Calculated properties

VTiSi4 in F222, no. 22 by PET-OMat-S (machine-learned potential) → lowest zone-center optical phonon frequency (negative if imaginary) 190.8 cm⁻¹
Mg2AsCl in P3m1, no. 156 by MACE-MPA-0+D3(BJ) (machine-learned potential) → lowest zone-center optical phonon frequency (negative if imaginary) 82.61 cm⁻¹
RbAgI2 in P-3m1, no. 164 by PBEsol → lowest zone-center optical phonon frequency (negative if imaginary) 48.32 cm⁻¹
ordered Ge0.25Si0.75O2 in Cmmm, no. 65, -3% biaxial strain in the (010) plane by PBE → lowest zone-center optical phonon frequency (negative if imaginary) 173.8 cm⁻¹
CaTiO3 in P4mm, no. 99 by PBEsol → lowest zone-center optical phonon frequency (negative if imaginary) 134.3 cm⁻¹
ordered Hg0.5Zn0.5Se0.5Te0.5 in P3m1, no. 156 by PET-MAD-S 1.6 (machine-learned potential) → lowest zone-center optical phonon frequency (negative if imaginary) 31.51 cm⁻¹
theta-TaN in P-6m2, no. 187, +1% biaxial strain in the (0001) plane by PBE → lowest zone-center optical phonon frequency (negative if imaginary) 497.5 cm⁻¹
InAl2As3 in C222, no. 21 by MACE-MPA-0+D3(BJ) (machine-learned potential) → lowest zone-center optical phonon frequency (negative if imaginary) 62.29 cm⁻¹